DFT results

- the gas-phase dissociative ionization e⁻ + acnac → CH3C(O)CHC(CH3)NCH2 + H⁺ + 2 e⁻, parent molecule: the neutral radical of the 4-methylamino-3-penten-2-onato ligand: ωB97M-V//ωB97X-D3(BJ) (remark: not checked against measurements) thermochemical threshold at 0 K 15.38 eV
- interstitial S in the subsurface of Ni/Si-terminated NiSi(111), axes b < a < c, 1.3 S atoms/nm², most stable site 2.15 to 4.3 Å deep: rev-vdW-DF2 (remark: a host atom moved far off its site; metastable, as a structure with a displaced host atom lies over 1 eV lower) vibrational wavenumber of S in the frozen host (lowest of its three modes) 194 cm-1, S local vibrational mode (LVM) frequency, middle of three, host frozen 326 cm-1, frozen-host frequency of the hardest of the three vibrational modes of the sulfur atom 422 cm-1
- amorphous Al₂O₃ with a surface OH density of 7.2 nm⁻², Si atom (in Br3Si; bonded to 3 Br, and to O of the surface) of reacted SiBr4 (split into Br3HOSi (with OH from the slab, with no bond to the surface) and Br (on Al)), coverage 0.90 per nm²: HSE06 ΔSCF on r2SCAN+rVV10 geometries (remark: not checked against measurements; one small patch, and a learned potential made the glass; the surface is metastable, as it has a lower form; other products may be lower) Si 2p3/2 CLS relative to Si coordinated to 4 Br in an isolated SiBr₄ molecule -1.49 eV
- one K atom on free-standing monolayer 1H-NbS2 with one S vacancy in the upper face: RPBE on rev-vdW-DF2 geometries (remark: not checked against measurements) through-layer migration barrier for an atom landing on the upper face, relative to its landing site 6.07 eV, activation energy for passing through the sheet from below, starting from the landing site 6.10 eV
- amorphous In-Ga-Zn oxide (In:Ga:Zn = 2:1:3), O atom (neighbours Ga at 1.97 Å (which has 4 O), Zn at 1.98 Å (3 O), Zn at 1.98 Å (4 O), Zn at 2.06 Å (4 O); 2.48 Å from the defect) at an O vacancy (charge +1; the missing O was bonded to 2 In, 1 Ga and 1 Zn; nearest metals In at 1.9 Å, Zn at 2.2 Å, Ga at 2.3 Å, In at 2.8 Å and Zn at 3.7 Å): LAK on r2SCAN geometries (remark: a learned potential made the glass; this form is never the stable one in HSE06) s-projected atomic spin population (PAW sphere) 0.005 electrons, atomic p spin population (PAW sphere) 0.047 electrons
- MoOCl3 in P21/c: optB88-vdW//rev-vdW-DF2 (remark: has imaginary modes; open d shells are described poorly without a U; only collinear orders in a small cell were searched) total magnetic moment per formula unit 0.00 μB, largest atomic magnetic moment 0.78 μB
- Y₆Pt₁₃Ga₄ in #229, r2SCAN structure: GGA-PBEsol ρ₀λ figure of merit in the constant-mean-free-path approximation 30.8 ×10⁻¹⁶ Ω m²
- wurtzite Al0.67Sc0.33N with Si on 12.5% of the cation sites and compensating vacancies on 4.17% of the cation sites, stress-free, one quasi-random Al24Sc16Si6N48 cell, lowest unconstrained path found for polarization reversal in 48 formula units: HSE06 on r2SCAN+rVV10 geometries calculated electronic band gap (at the transition state) 3.60 eV
- methylated amorphous SiO2 (a model of SiOCH), with 2.8 Si-CH3 and 1.4 OH per nm², reaction O-[C3H9Si]* + Ru(EtCp)2 → O-Ru(EtCp)* + [C3H9Si]EtCp (Ru(EtCp)2 = bis(ethylcyclopentadienyl)ruthenium) at a full inhibitor layer of (diethylamino)trimethylsilane (bound by SiMe3(NEt2) + H* → SiC3H9* + C4H11N; 0.7 per nm²), 1.45 nm² cell, gas at 10 Pa: transition-state theory on ωB97M-V//r2SCAN+rVV10 (remark: not checked against measurements; from a constrained structure, not a true saddle; one patch of a glass that a learned potential made; the final products' energy is unknown; the slab may have a lower form; with estimated vibrations) base-10 logarithm of the per-site net rate in s⁻¹ at 150 °C, assuming no competing reactions -44.8, base-10 logarithm of the per-site net rate in s⁻¹ at 250 °C, assuming no competing reactions -36.4, base-10 logarithm of the per-site net rate in s⁻¹ at 350 °C, assuming no competing reactions -30.8
- diamond cubic Si in #227, Naᵢ, charge +1, no free-carrier scattering: HSE06 (partly with r2SCAN force constants) + T-matrix and Boltzmann transport (remark: the same calculation in r2SCAN missed its lab check on dopants that give free carriers) defect concentration for a 10% reduction in lattice thermal conductivity at 300 K 1.8e+19 cm^-3, defect concentration for a 50% reduction in lattice thermal conductivity at 300 K 3.4e+20 cm^-3
- OH-terminated amorphous TiO₂ (4.1 OH nm⁻²), reaction [C6H6N]* + MoCl5 → Cl* + [C6H6N]MoCl4 at a full inhibitor layer of aniline (bound by aniline + OH* → C6H6N* + H2O; 2.7 per nm²), less one molecule per cell,, 1.46 nm² cell, gas at 10 Pa: transition-state theory on rev-vdW-DF2//r2SCAN+rVV10 (remark: not checked against measurements; from a constrained structure, not a true saddle; in the adsorbed product the ligand only bridges to the surface; one patch of a glass that a learned potential made; the products lie above the transition state; the separated products may be too high; with estimated vibrations) base-10 logarithm of the per-site net rate in s⁻¹ at 250 °C, assuming no competing reactions 4.1, base-10 logarithm of the per-site net rate in s⁻¹ at 400 °C, assuming no competing reactions 4.1, base-10 logarithm of the per-site net rate in s⁻¹ at 550 °C, assuming no competing reactions 4.0
- Ti substituting for Ru at the metastable form of the coincidence interface of RuAl(110) with O-terminated α-quartz SiO2(0001), one solute atom per 1.26 nm², matched at 10:6 surface cells, rotated by 0°, SiO2 strained by 1.1% and -1%: r²SCAN (remark: this method missed its lab check; an idealized interface, with no sites tried inside the SiO2; the partner has distorted; the clean interface may be only metastable; the host has moments that may be an artifact; the interface was relaxed in a higher electronic state; the conductor would break within itself first; the fracture surfaces are metastable; the bare oxygen-rich face may have a lower form) change in Griffith work of interfacial separation per solute atom (Rice-Wang, negative if embrittling), solute on the RuAl fracture surface 1.31 eV, segregation-induced change in W_sep per unit area (solute staying on the RuAl fracture surface) 0.17 J/m²
- PF₃ on O/Mo(110) at an O precoverage of 6.8 atoms/nm², 1.75 nm² cell: RPBE//rev-vdW-DF2 (remark: the same calculation in rev-vdW-DF2 missed its lab check on clean surfaces; the clean surface's cell may differ in width) change in adsorption energy relative to the clean surface (positive = weaker binding) 0.16 eV
- amorphous InGaZnO₄ generated with a cooling rate of 270 K/ps, O atom (neighbours Ga at 1.98 Å (which has 5 O), In at 2.07 Å (4 O), In at 2.08 Å (5 O); 3.18 Å from the defect) at an O vacancy (charge +2; the missing O was bonded to 2 In, 1 Ga and 1 Zn; nearest metals In at 2.3 Å, Zn at 2.5 Å, In at 3.0 Å, Ga at 3.3 Å and Ga at 3.4 Å): r²SCAN (remark: not checked against measurements; a learned potential made the glass; includes a lasting rearrangement of the glass; without the cell's charged background, about 0.2 eV higher per unit of positive charge; with the core hole its sign may differ) initial-state O 1s core-level binding energy shift relative to the O average in the defect-free film 0.06 eV, O 1s binding energy shift in the initial-state approximation, relative to the same atom without the defect -0.41 eV
- paired Al_Zr and V_O at the 180° DW on (010) in o-ZrO₂ (Pca2_1), with the tetragonal pattern kept and the polar layers in register, charge +1, defect at (0, 0, 0) and (-0.25, -0.25, 0.25) of the non-polar parent's cell, 3-fold O site, one defect per 54 Å² of wall, wall moving with oxygen staying in its cation tetrahedron: HSE06 on r2SCAN+rVV10 geometries (remark: not checked against measurements; the wall slides freely from some places; no true barrier, as the top lies below an end in this method; uncorrected for its images' field, which can attract the wall) energy barrier for the DW to step through the point defect, easy direction of motion -0.010 eV, activation energy for the domain wall to step through the defect (harder direction) 0.391 eV
- β-Si₃N₄(0001) terminated with 6.0 NH₂ and 6.0 NH groups per nm², reaction N-H* + SiMe3(NEt2) → N-SiMe3* + HNEt2 (first ligand exchange), 1.50 nm² cell: r2SCAN+rVV10 (remark: not checked against measurements) adsorption energy before reaction, E(adsorbed) − E(separated) -0.63 eV, reaction energy from separated reactants to separated products -0.43 eV